DFT results

cubic Cs2RbAlF6 [Fm-3m, No. 225]
functional: PBEsol
static dielectric constant: 8.5

monoclinic LuFCl2 [C2/c, No. 15], at 16 GPa
functional: HSE06
calculated band gap: 6.30 eV

monoclinic ZrTa2W3 [P2/m, No. 10]
functional: HSE06
volume: 17.3 Å³ per atom

rhombohedral TlScTe2 [R3m, No. 160]
functional: LDA
bulk modulus: 43 GPa

tetragonal MgNiO2 [I41/amd, No. 141]
functional: HSE06
remark: not the ground state
calculated band gap: 3.50 eV

rhombohedral Hf2W3Mn [R-3m, No. 166], on the lattice of Hf2Cr3Mn
functional: AM05
density of states within about 0.2 eV of the Fermi level: 0.621 states/eV per atom

monoclinic Sr2CaPbS4 [P2/m, No. 10]
functional: mBEEF
hole mass (harmonic mean over directions): 0.679 m_e

trigonal Hf4TiS6Se4 [P3m1, No. 156]
functional: HSE06+D3(BJ)
volume: 21.6 Å³ per atom

hexagonal Sc3CoAl3Sn2 [P-62m, No. 189]
functional: r2SCAN+rVV10
density of states within about 0.2 eV of the Fermi level: 0.331 states/eV per atom

triclinic V10NiPt [P-1, No. 2]
functional: LDA
remark: doubtful: it includes the strain energy of another functional's geometry
formation energy: -0.18 eV per atom

ScIn2AlN4 [R-3m], +2.4% biaxial strain in the (0001) plane
functional: PBEsol
energy relative to the unstrained cell: 17.16 meV/atom
mean in-plane stress, positive in tension: 10.16 GPa

orthorhombic Al3P2As [C222, No. 21], at 3 GPa
functional: PBEsol
remark: without LO-TO splitting
highest zone-center phonon frequency: 451 cm⁻¹

rhombohedral BaSrAsI [R3m, No. 160], +0.8% biaxial strain in the (11-20) plane
functional: r2SCAN
lowest optical phonon at the zone centre (negative if imaginary): 51.79 cm⁻¹

orthorhombic Al3PAsSb [C222, No. 21]
functional: HSE06
calculated smallest direct gap: 1.517 eV
hole mass (harmonic mean over directions): 0.272 m_e

hexagonal Be5Ti [P6/mmm, No. 191]
functional: PBEsol
formation energy: -0.20 eV per atom

tetragonal Hf2ZrCN2 [I4mm, No. 107]
functional: PET-OMat-S (machine-learned potential)
lowest optical phonon at the zone centre (negative if imaginary): 128.8 cm⁻¹